Calculated properties

- amorphous InGaZnO4 of low density (5.53 g/cm³), O atom (bonded to 3 In and 1 Zn at 2.06 to 2.23 Å), defect-free, quenched sample 4: r2SCAN with semicore states (remark: such values missed their lab check; a learned potential made the glass) nuclear quadrupole coupling constant C_Q of ¹⁷O 4.01 MHz